Computed values

According to r²SCAN, Mg6ZnIn2 intermetallic (P4_2/mnm) has an orbital-resolved DOS at E_F for Zn 3d (eV⁻¹ per Zn atom) of 0.006, an orbital-resolved DOS at E_F for In 5s (eV⁻¹ per In atom) of 0.080 and an orbital-resolved DOS at E_F for In 5p (eV⁻¹ per In atom) of 0.42.

According to r²SCAN, Sc4GaSnO (Cmcm) has a Fermi-level density of states of 0.53 per eV per atom.

At the r²SCAN level, Y3Ni6Al2 intermetallic (Im-3m) shows an unscreened Drude plasma frequency ħω_p of 2.30 eV, a lowest-energy plasmon of 14.00 eV, a plasmonic quality factor −ε_1/ε_2 at 633 nm of 0.50, a solar-weighted absorptance of an optically thick sample of 39 %, a T_vis of a 10 nm film of 23 % and an average interband ε₂ between 800 and 2500 nm of 44.

At the r2SCAN+rVV10 level, C32H28Co3N6O10 (P-1) shows an effective mass of electrons of 6.80 m₀.